GGA-PBEsol gives the (110) surface of ordered SrMg₀.₅Zn₀.₅ in P4/mmm, no. 123 (8.2 Å film) an E_vac − EF of 2.72 eV.

LDA predicts that ordered Mo₀.₅W₀.₅Te₂ in Pmn2₁, no. 31 has a D(E) averaged from about 0.4 eV below to about 0.4 eV above EF of 0.322 states/eV per atom.

SG4 predicts that Ga₆PAs₅ in Pm, no. 6 has a calculated largest spacing between adjacent energy levels near the Fermi level of 0.696 eV and a calculated E_LUMO − E_HOMO of 0.696 eV.

HSE06 gives α-technetium trichloride a calculated largest spacing between adjacent energy levels near the Fermi level of 1.280 eV and a calculated E_LUMO − E_HOMO of 1.280 eV.

r²SCAN+rVV10 predicts that a neutral Zr vacancy (site 1 of 4) in Zr7CrN8 in R-3m (48-atom cell) has a D(E) averaged from about 0.4 eV below to about 0.4 eV above EF of 0.269 states/eV per atom, a spin polarization near the Fermi level of -9.05 %, a total magnetization of the cell of 7.319 μB and a highest spin moment of any atom of 2.405 μB.

HSE06 gives TiNb3Ni4 in I4mm a calculated VBM–CBM gap of 0.00 eV.

r²SCAN predicts that a neutral vacancy on the C sublattice (site 2 of 2) in HfTi₆SiC₄ in P-6m2, no. 187 (48-atom cell, from the pure elements) has an energy of formation of 2.39 eV.

GGA-PBEsol predicts that the (100) surface of CaRh₂GeP in I4mm, no. 107 (10.1 Å film) has an E_vac − EF of 4.05 eV.